Calculated properties

Pd2Cu2InSn (I4mm) by PBEsol+SOC -> density of states within about 0.2 eV of the Fermi level 0.412 states/eV per atom
Zr3NiAuCuAl3 (P-6) by HSE06 -> density of states within about 0.2 eV of the Fermi level 0.326 states/eV per atom